In3Al (Cmmm) by PET-MAD-S 1.6 (machine-learned potential) => ΔE_f 0.14 eV atom⁻¹
CsZnAs (C2/m) by PBEsol (remark: doubtful) => reciprocal of the direction-averaged inverse hole effective mass 0.285 mₑ
molybdenum dinitride (MoN2) (P-6m2), +2.25% biaxial strain in the (0001) plane, other dimensions held by HSE06 => theoretical direct band gap 1.565 eV
Ca2Fe3CoSi4 (C222) by PBEsol => net spin moment 0.10 μB per atom
ZnInAsTe (R3m) by MS2 => theoretical direct band gap 0.454 eV
Ga4PAs3 (R3m) by r2SCAN => cell parameter a 3.968 Å, c-axis lattice parameter 38.90 Å, calculated density 5.021 g cm⁻³, average nearest-neighbor distance 2.416 Å
In3S2 (R-3m), on the lattice of Sc3S2 by PET-OMat-S (machine-learned potential) => lowest zone-center optical phonon frequency (negative if imaginary) 81.30 cm^-1
Ba2NbSnO6 (Fm-3m) by PBEsol (remark: doubtful: the cell and its end members may not have kept one structure) => energy relative to the composition-weighted average of BaNbO3 and BaSnO3 in their Pm-3m forms 64.31 meV atom⁻¹
ScY3Ga2N6 (P3m1) by MACE-MPA-0+D3(BJ) (machine-learned potential) => lowest zone-center optical phonon frequency (negative if imaginary) 58.70 cm^-1
CoNiTe4 (P2_1/c) by r2SCAN => atomic volume 21.3 Å^3/atom
RuB2 (Pmmn), -0.5% biaxial strain in the (010) plane by PBEsol+DMFT => largest long-lived d-shell local moment in the paramagnetic state 0.000 Bohr magnetons, maximum short-time (τ = 0) d-shell moment 1.502 Bohr magnetons, mass enhancement m*/m 1.074
NaN3 (C2/m) by PBEsol => atomic volume 14.6 Å^3/atom